* InGaAl2N3As (space group Pm): HSE06 hybrid DFT near-Fermi-level density of states (DOS, window half-width ≈ 0.4 eV) 0.053 states/eV per atom, highest Γ-point phonon frequency of the simulation cell 615.4 1/cm, mixing energy relative to Ga2Al2N3As and In2Al2N3As in the Pm structure 55.06 meV/atom